Formula  Space group  Case  Theory  Remark  Result
AlIr  Pm-3m, #221  free-standing (110) nanofilm (thickness 0.64 nm), thickness: 3 atomic layers, top-side adsorbate: ordered O at 7.9 atoms/nm², temperature: 300 K, transport direction: [1-10]  RPBE on rescaled r²SCAN geometries  not checked against measurements  ballistic conductance per unit width at E − EF = -0.2 eV 3.82 G₀/nm; ballistic conductance per unit width at E − EF = -0.1 eV 4.05 G₀/nm; ballistic conductance per unit width at E − EF = +0.1 eV 3.64 G₀/nm; ballistic conductance per unit width at E − EF = +0.2 eV 3.45 G₀/nm
nickel monoaluminide  Pm-3m, #221  free-standing (110) nanofilm (thickness 3.04 nm), thickness: 15 atomic layers, top-side adsorbate: ordered H at 8.6 atoms/nm², temperature: 300 K, transport direction: [001]  RPBE on rescaled r²SCAN geometries  not checked against measurements  width-normalised Sharvin conductance GSh/W 32.6 G₀/nm; ballistic Landauer conductance per cross-sectional area G/A 0.816 ×10¹⁵ S/m²; ballistic conductance per unit area normalised by its bulk value 0.845; conductivity normalised by its bulk value at the same constant τ 0.693; fraction of the adsorbate-free film's ballistic conductance along the same lattice direction 0.881
elemental ruthenium  P63/mmc, #194  free-standing (10-10) nanofilm (thickness 0.7 nm), 6 atomic planes, Ru termination top and bottom with bulk-truncated d12 = 0.78 Å, ordered H adsorption on the top side, coverage 8.7 atoms/nm², 300 K, I ∥ [1-210]  PBEsol on rescaled r²SCAN geometries  not checked against measurements; functionals differ widely on its moments  width-normalised Sharvin conductance GSh/W 14.1 G₀/nm; ballistic Landauer conductance per cross-sectional area G/A 1.57 ×10¹⁵ S/m²; ballistic conductance per unit area normalised by its bulk value 1.07; conductivity normalised by its bulk value at the same constant τ 0.713; fraction of the adsorbate-free film's ballistic conductance along the same lattice direction 0.833
platinum monosilicide  Pnma, #62  free-standing (010) nanofilm (thickness 0.9 nm), 5 monolayers, 300 K, transport along [001]  PBEsol + non-self-consistent spin-orbit coupling on rescaled r²SCAN geometries  not checked against measurements  ballistic conductance per unit width at E − EF = -0.2 eV 3.07 G₀/nm; ballistic conductance per unit width at E − EF = -0.1 eV 3.06 G₀/nm; ballistic conductance per unit width at E − EF = +0.1 eV 3.09 G₀/nm; ballistic conductance per unit width at E − EF = +0.2 eV 3.43 G₀/nm